Calculated properties

## (101) surface of α-cristobalite SiO₂ with a single-silanol density of 4.9 nm⁻², surface O atom (bonded to H and Si, and to Mo of the adsorbate; donating an H bond to O; 0.3 Å below the adsorbate-free surface's top heavy atom) beside intact adsorbed MoOCl4, adsorbate coverage of 0.61 per nm²
HSE06 ΔSCF on r2SCAN+rVV10 geometries results
remark: its lab check passed, but had no case like this
core-level O 1s binding energy (from the vacuum level of the adsorbate-free surface, calibrated to one measured line): 538.73 eV
core-level O 1s binding-energy shift (relative to the substrate's own line): 0.78 eV